Computed values

Task: estimate the ωB97X-D3(BJ) result for gaseous VH(NHMe)3 (name: hydridotris(methylamido)vanadium).
Answer: V(center)–H(ligand) distance 1.653 Å, shortest distance from the central vanadium atom to a ligand nitrogen atom 1.828 Å, longest V–N distance from the central atom to a ligand 1.837 Å, minimum H-V-N angle 105 degrees, largest angle subtended at V by H and N 108 degrees and min ∠N-V-N 109 degrees